Computed values

Compound  Symmetry  Case  Theory  Remark  Specific surface energy [J/m2]  lab value
beta-GaAlO$_{3}$  C2/m, no. 12  (001) surface plane, 5.6 Å thick layer  PBE+D4  doubtful: it includes the strain energy of another functional's geometry  2.20  -
CdMnSSe  R3m, no. 160  (11$\bar{2}$0) surface plane, 3.8 Å thick layer  SevenNet-l3i5 (machine-learned potential)  not the ground state  0.15  -
brookite titanium(IV) oxide  Pbca, no. 61  (010) surface plane, 4.6 Å thick layer  PBE  -  0.59  TiO2 (brookite, Pbca): mean surface energy = 1 J/m² (calorimetry)
fluorite-type Al$_{2}$Cu  -  (110) surface plane, 8.1 Å thick layer  SevenNet-l3i5 (machine-learned potential)  -  1.19  -